Computed values

formula  system  functional  remark  result
vertical platinum ditelluride/Mo₀.₅W₀.₅Se₂ heterostructure of monolayers  -  r²SCAN+rVV10  -  binding energy per unit area 15.85 meV Å⁻²; d_interlayer 3.651 Å; potential step due to the interface dipole 0.017 eV
Cmc21 Ca3Ti2O7(100) on F-43m CuBr(100)  -  r²SCAN+rVV10 with HSE06 band edges  -  ΔE_v (Ca₃Ti₂O₇ relative to CuBr) -1.82 eV; ΔE_c (Ca₃Ti₂O₇ relative to CuBr) 0.02 eV
lanthanum scandate (001) with a molybdenum monocarbide (101̄0) overlayer  -  r²SCAN+rVV10  -  minimum interfacial distance 1.40 Å; interface dipole potential step ΔV 2.35 eV
In₀.₆₂₅Al₀.₀₆₂₅Ga₀.₃₁₂₅P–indium phosphide heterointerface on InP(001)  -  HSE06 + SOC  -  ΔE_c (InP relative to In₀.₆₂₅Al₀.₀₆₂₅Ga₀.₃₁₂₅P) -0.167 eV; ΔE_v (In₀.₆₂₅Al₀.₀₆₂₅Ga₀.₃₁₂₅P relative to InP) 0.114 eV; theoretical energy gap of In₀.₆₂₅Al₀.₀₆₂₅Ga₀.₃₁₂₅P 1.438 eV; theoretical energy gap of InP 1.384 eV
titanium digermanide (111) with a Sc₅Ge₃(101̄1) overlayer  -  r²SCAN+rVV10  -  separation work 2.51 J m⁻²; minimum interfacial distance 2.46 Å; contact potential difference Φ(Sc₅Ge₃) − Φ(TiGe₂) -1.13 eV
F-43m BN(110) on Ia-3 Y2O3(110)  -  r²SCAN+rVV10 with HSE06 band edges  -  ΔE_v (BN relative to Y₂O₃) 1.14 eV; ΔE_c (BN relative to Y₂O₃) 1.25 eV
Os on AlAs(110)  -  DFT (r2SCAN)  -  interfacial energy σ 2.00 J m⁻²
platinum(110) with a Pt₅Se₄(001) overlayer  -  r²SCAN+rVV10  -  separation work 2.50 J m⁻²; minimum interfacial distance 2.45 Å; contact potential difference Φ(Pt₅Se₄) − Φ(Pt) -0.01 eV
indium bismuthide/silicon(111) Schottky junction  -  DFT (r2SCAN)  -  interfacial energy σ 0.55 J m⁻²
interface between beryllium and a-HfO₂  -  DFT (r2SCAN)  a learned potential made the glass  workfunction of the detached gate metal 4.134 eV; rigid work of separation 3.288 J m⁻²
crystalline Ta3MoC4 on amorphous HfO2 with 4.5 O/nm² between them  -  DFT (r2SCAN)  a learned potential made the glass; this method failed its lab check  effective work function of the metal on the dielectric 5.435 eV
Ti₅Si₃(0001)/Si(111) contact with N dopant atoms on interfacial Si sites  1.95·10¹⁴ at./cm²  hybrid DFT (HSE06)  another sort of site lies lower; a lone dopant may differ; an idealized interface; the same calculation in r2SCAN failed its lab check  electron barrier height 0.56 eV; Schottky barrier height to p-type material, φ_Bp 0.60 eV
Al in place of Si at the interface of SiO2 on 4H-SiC(0001)  1.74×10¹⁴ per cm²  DFT (r2SCAN)  includes band bending; an idealized interface; this method failed its lab check  ΔV_dopant (electron energy, SiO₂ − SiC) 0.33 eV
amorphous Mg2Ta2O7 on SiGe  -  dielectric-dependent PBE0  a learned potential made the glass; this method failed its lab check  theoretical E_g of the dielectric 6.293 eV
Nb₃Pt/silicon(001) Schottky junction  -  DFT (r2SCAN)  -  interfacial energy σ 0.25 J m⁻²
LaPb3 on Ge(111)  -  DFT (r2SCAN)  -  interfacial energy σ 0.10 J m⁻²
SiGe (Ge fraction 0.875)–SiGe (Ge fraction 0.25) heterointerface on Si₀.₇₅Ge₀.₂₅(001)  -  HSE06 + SOC  -  ΔE_c (Si₀.₇₅Ge₀.₂₅ relative to Si₀.₁₂₅Ge₀.₈₇₅) -0.285 eV; ΔE_v (Si₀.₁₂₅Ge₀.₈₇₅ relative to Si₀.₇₅Ge₀.₂₅) 0.651 eV; theoretical energy gap of Si₀.₁₂₅Ge₀.₈₇₅ 0.654 eV; theoretical energy gap of Si₀.₇₅Ge₀.₂₅ 1.020 eV
gallium arsenide (110) with a Hf₅Ge₃(101̄0) overlayer  -  r²SCAN+rVV10  this method failed a lab check: work of separation  separation work 2.53 J m⁻²
Sb(0001) on PdCoO2(01−12) (delafossite structure)  -  r²SCAN+rVV10  -  vertical distance across the interface 1.97 Å
Pm-3m PrHg(110) on P-1 HfZrO4(001) [baddeleyite (001)]  -  r²SCAN+rVV10  -  minimum interfacial distance 2.33 Å; interface dipole potential step ΔV -0.31 eV
arsenic telluride (100) with a BaZrN₂(001) overlayer  -  r²SCAN+rVV10  -  separation work 0.49 J m⁻²; minimum interfacial distance 2.11 Å; interface dipole potential step ΔV -2.43 eV
indium(101)/lanthanum gallate (120)  -  r²SCAN+rVV10  -  vertical distance across the interface 2.06 Å
P63/mmc WB2(0001) on I-42d CuPN2(100)  -  r²SCAN+rVV10 with HSE06 band edges  this method failed a lab check: a barrier's change between two metals on one substrate  n-type Schottky barrier height 2.19 eV; p-type Schottky barrier height 1.10 eV
Pm-3m NdCd(110) on Immm Sr2PdO3(001)  -  r²SCAN+rVV10  -  minimum interfacial distance 2.23 Å; interface dipole potential step ΔV 1.28 eV
interstitial Na at the SiO₂/Si(001) interface, model with a dimer  0.42·10¹⁴ at./cm²  DFT (r2SCAN)  an idealized interface; this method failed its lab check  energy change on moving the impurity from bulk silicon to the interface -3.06 eV
platinum(111)/lithium fluoride (001)  -  r²SCAN+rVV10  this method failed a lab check: a work of adhesion's change between two substrates  ideal work of separation (W_sep) 0.46 J m⁻²; work of adhesion (capped at twice the metal surface energy) 0.46 J m⁻²; contact angle 141 deg
tribarium silicate (001) with a palladium(100) overlayer  -  r²SCAN+rVV10  -  minimum interfacial distance 2.06 Å; interface dipole potential step ΔV 3.83 eV
cubic zinc sulfide (100) with a PtSb(101̄0) overlayer  -  r²SCAN+rVV10  -  minimum interfacial distance 2.56 Å; interface dipole potential step ΔV -0.18 eV
interface between largely disordered MoY and a-HfO₂  -  r²SCAN with HSE06 band edges  a learned potential made the glass; doubtful  p-type Schottky barrier height 4.568 eV
HfN on Ge(111)  -  DFT (r2SCAN)  -  interfacial energy σ 1.69 J m⁻²
Al₀.₄₃₇₅Ga₀.₅₆₂₅As₀.₆₈₇₅P₀.₃₁₂₅–GaAsP (P fraction 0.8125) heterointerface on GaP(110)  -  HSE06 + SOC  -  ΔE_c (GaAs₀.₁₈₇₅P₀.₈₁₂₅ relative to Al₀.₄₃₇₅Ga₀.₅₆₂₅As₀.₆₈₇₅P₀.₃₁₂₅) 0.376 eV; ΔE_v (Al₀.₄₃₇₅Ga₀.₅₆₂₅As₀.₆₈₇₅P₀.₃₁₂₅ relative to GaAs₀.₁₈₇₅P₀.₈₁₂₅) 0.151 eV; theoretical energy gap of Al₀.₄₃₇₅Ga₀.₅₆₂₅As₀.₆₈₇₅P₀.₃₁₂₅ 1.499 eV; theoretical energy gap of GaAs₀.₁₈₇₅P₀.₈₁₂₅ 2.025 eV
Ba₄As₂O(001) with a scandium dodecaboride (100) overlayer  -  r²SCAN+rVV10  -  minimum interfacial distance 2.14 Å; interface dipole potential step ΔV 2.16 eV